Simulation summary

[r²SCAN] amorphous gallium zinc oxide with an atomic Ga:Zn ratio of 1:2, Ga atom (bonded to 4 O; 3.67 Å from the defect) at an O vacancy (charge +2; the missing O was bonded to 3 Zn; nearest metals Zn at 1.8 Å, Zn at 1.9 Å, Ga at 3.0 Å, Ga at 3.1 Å and Ga at 3.2 Å) (remark: not checked against measurements; a learned potential made the glass; includes a lasting rearrangement of the glass; without the cell's charged background, about 0.2 eV higher per unit of positive charge; with the core hole its sign may differ): initial-state contribution to the Ga 1s binding energy shift from the average over Ga atoms in the defect-free film = 0.45 eV, ΔE_B(Ga 1s, initial state) with respect to the same site in the defect-free cell = 0.02 eV
[r²SCAN] amorphous Ga-Zn oxide (Ga:Zn = 1:1), Ga atom (bonded to 4 O; 3.96 Å from the defect) at an O vacancy (charge 0; the missing O was bonded to 4 Zn; nearest metals Zn at 1.8 Å, Zn at 1.8 Å, Zn at 1.9 Å, Zn at 3.0 Å and Ga at 3.3 Å) (remark: not checked against measurements; a learned potential made the glass; with the core hole its sign may differ): initial-state contribution to the Ga 1s binding energy shift from the average over Ga atoms in the defect-free film = -0.38 eV, ΔE_B(Ga 1s, initial state) with respect to the same site in the defect-free cell = -0.16 eV